1. the reaction MoBr4* + SiCl3* → MoBr3* + SiBrCl3* on Si-terminated tetragonal MoSi2(112): optB88-vdW//rev-vdW-DF2 (remark: this method puts whole depositions too far uphill) reaction energy at infinite separation of the adsorbed species -0.36 eV
2. bare RuAl(110), C atom (bonded to 3 H and N; one of 8 alike) of intact adsorbed Zr(NMe2)4, coverage 1.00 per nm²: r²SCAN+rVV10 min. C-H bond distance 1.09 angstrom, longest C–H bond 1.10 angstrom, length of the C–N bond 1.47 angstrom, vertical position with respect to the top non-H surface atom prior to adsorption 2.9 angstrom
3. clean surface of InGaZnO$_4$ in the amorphous phase, C atom (bonded to 3 H and Ga; C-Ga 1.95 Å) of intact adsorbed GaMe3, coverage 0.86 per nm²: r²SCAN ΔSCF on r²SCAN+rVV10 geometries (remark: its lab check passed, but had no case like this; one small patch, and a learned potential made the glass; at best metastable, as a reacted form is lower) C 1s binding energy (referenced to the vacuum level of the adsorbate-free surface, calibrated to one measured line) 289.09 eV
4. clean (110) surface of tungsten, C atom (in CO; bonded to O, and to 3 W of the surface) of the adsorbed product of the step Ru(dmbd)(CO)3 → Ru(dmbd)(CO)2* + CO* (dmbd = 2,3-dimethylbutadiene), coverage 0.88 per nm²: r²SCAN ΔSCF on r²SCAN+rVV10 geometries (remark: not checked against measurements; the product may have lower forms) shift in carbon 1s binding energy, after adding the work function of the surface without adsorbates, from that of carbon bonded to oxygen and ruthenium in Ru(dmbd)(CO)$_3$ vapor -3.34 eV, initial-state part of the C 1s shift (relative to C bonded to O and Ru in gaseous Ru(dmbd)(CO)3, after adding the adsorbate-free surface's work function) -0.03 eV, final-state (screening) part of the C 1s shift (relative to C bonded to O and Ru in gaseous Ru(dmbd)(CO)3, after adding the adsorbate-free surface's work function) -3.31 eV
5. 4H-SiC (space group P6$_3$mc, No. 186), Ir$_\text{i}$ center, in its lowest form at each charge: DFT-HSE06 (remark: not checked against measurements) Fermi level above E$_V$ at which the stable charge state changes between 0 and -1, for a hydrostatic volume change of -1.5% 1.899 eV, Fermi level above E$_V$ at which the stable charge state changes between 0 and -1, for a hydrostatic volume change of +1.5% 1.944 eV, (0/-1) charge transition level above the VBM at +2% biaxial strain in the (001) plane 2.038 eV, Fermi level above E$_V$ at which the stable charge state changes between 0 and -1, for the lowest-energy defect orientation at -1% strain under uniaxial stress along [100] 1.797 eV, Fermi level above E$_V$ at which the stable charge state changes between 0 and -1, for the lowest-energy defect orientation at +1% strain under uniaxial stress along [100] 1.965 eV
6. amorphous In-Zn oxide (In:Zn = 1:2), In atom (neighbours O at 2.06, 2.13, 2.14, 2.19 and 2.20 Å; nearest metal Zn at 2.92 Å; 3.22 Å from the defect) at an O vacancy (charge +1; the missing O was bonded to 1 In and 3 Zn; nearest metals Zn at 1.7 Å, In at 1.8 Å, Zn at 2.2 Å, Zn at 2.7 Å and In at 3.2 Å): LAK on r²SCAN geometries (remark: not checked against measurements; a learned potential made the glass; it may ionize in a larger cell; the isotropic part lacks core polarization; this form is never the stable one in HSE06) isotropic hyperfine interaction with the indium-115 nucleus 151 MHz, principal ¹¹⁵In hyperfine coupling constant of least magnitude 147 MHz, principal value of A(¹¹⁵In) with the second-largest magnitude 148 MHz, A$_{max}$(¹¹⁵In) (hyperfine principal value of largest magnitude) 158 MHz
7. the aqueous oxidation of the Ge-Ge bond of GeH3-GeH3 (a cluster model of germanium) by HO2⁻, 3 further explicit waters, etchant at 1 mol/L, one-step oxidation: r²SCAN-D4/SMD//B3LYP-D4 (remark: this method missed its lab check) reactant-complex free energy at 25 °C, referenced to the free reactants 19.0 kJ/mol, Gibbs energy of the transition state relative to the separated reactants (2 Ge-O bonds form, Ge-Ge breaks, O-O breaks and H transfer, 25 °C) 80.9 kJ/mol, relative free energy of the product complex (PC) at 25 °C, with the sum of the isolated reactants set to zero -324.9 kJ/mol
8. aqueous conversion of [Cu(C2H8N2)(H2O)]⁺ (distorted trigonal planar, singlet, ligand bound by 2 amine N) to [Cu(C2H8N2)(H2O)2]⁺ (tetrahedral, singlet, ligand bound by 2 amine N), balanced by liquid water; ligand, in any protonation state: ethylenediamine: LC-ωPBE-D3(BJ)/SMD//B3LYP-D4 with no outer waters (remark: not checked against measurements) standard free energy change ΔG° at 25 °C 12.6 kJ/mol
9. a-SiO$_2$ (4.1 OH/nm²), (cyclopentadienyl)tris(dimethylamido)hafnium adsorbed on a full inhibitor layer of (dimethylamino)trimethylsilane (bound by SiMe3(NMe2) + H* → SiC3H9* + C2H7N; 2.8 per nm²), 1.45 nm² cell: transition-state theory on r²SCAN+rVV10 (remark: not checked against measurements; one patch of a glass that a learned potential made; the slab has a lower form; with estimated vibrations) decadic logarithm of the molecular desorption rate constant in s⁻¹ at 150 °C 12.9
10. 8-layer 3R-MoSe$_2$ (AbA BcB CaC AbA BcB CaC AbA BcB), sites lettered from the bottom, anions in capitals: r²SCAN+rVV10 vertical distance between the adjacent surface atomic planes of layers 7 and 8, counted from the bottom 3.254 angstrom
11. isolated neutral Ne–Te diatomic system, lowest electronic state found, spin-unrestricted: scalar-relativistic r²SCAN spin-squared expectation value ⟨S²⟩ at 1.8 Å 0.00, spin-squared expectation value ⟨S²⟩ at 2 Å 0.00, spin-squared expectation value ⟨S²⟩ at 2.2 Å 2.01, spin-squared expectation value ⟨S²⟩ at 2.4 Å 2.01, spin-squared expectation value ⟨S²⟩ at 2.6 Å 2.01, spin-squared expectation value ⟨S²⟩ at 2.8 Å 2.01
12. gas-phase reaction Bi(NCO)3 → Bi(NCO)2 + NCO: a collision-limit estimate on ωB97M(2)//PBE0-D3(BJ) (remark: not checked against measurements) log10 of the upper-bound first-order rate constant (s⁻¹) in the high-pressure limit at 200 °C -14.2, log10 of the upper-bound first-order rate constant (s⁻¹) in the high-pressure limit at 300 °C -8.4, log10 of the upper-bound first-order rate constant (s⁻¹) in the high-pressure limit at 400 °C -4.3
13. single V atom on freestanding pristine monolayer MoTe$_2$ in the 1H phase: r²SCAN+rVV10 (remark: not checked against measurements; a trap on the path costs more to leave; assumes that the spin changes freely) through-sheet diffusion barrier from where the atom lands 1.00 eV
14. wurtzite CdS (space group P63mc), interstitial Al: r²SCAN+rVV10 with HSE06 band edges (remark: a lower state may be missing; the guest may have taken a host atom's site; an unsure finite-size correction; a charge may not be stable) ZPL energy for hole capture by the +2 charge state 1.47 eV, relaxation energy for hole capture in charge state +2 0.50 eV, average vibrational quantum for hole capture by a center of charge +2 30 meV, classical barrier height E$_b$ for nonradiative h⁺ capture at q = +2 0.47 eV, emission linewidth at 300 K for hole capture by the +2 charge state 0.40 eV
15. hydroxylated ($\bar{1}$11) face of monoclinic-phase HfO$_2$ bearing 2.3 terminal and 2.3 bridging OH groups per square nanometer, Ru atom (in C7H9Ru; bonded to 5 C, and to 3 O and Hf of the surface) of the adsorbed product of the step O-H* + Ru(EtCp)2 → O-Ru(EtCp)* + EtCpH, coverage 0.76 per nm²: PBEsol ΔSCF on r²SCAN+rVV10 geometries (remark: its lab check passed, but had no case like this; its calibration, in a metal, may not carry over; the product may have lower forms; less sure for a transition metal in a compound) Ru 3d5/2 binding energy (referenced to the vacuum level of the adsorbate-free surface, calibrated to one measured line) 285.62 eV
16. SiH$_3$ overlayer on Ru(0001), 1.02 nm² cell: r²SCAN+rVV10//rev-vdW-DF2 E$_{form}$ per adsorbate (mean, 1.0 nm⁻², reference states SiH$_4$(g), H$_2$(g)) -2.98 eV, E$_{form}$ per adsorbate (mean, 5.9 nm⁻², reference states SiH$_4$(g), H$_2$(g)) -2.68 eV, E$_{form}$ per adsorbate (mean, 6.9 nm⁻², reference states SiH$_4$(g), H$_2$(g)) -2.37 eV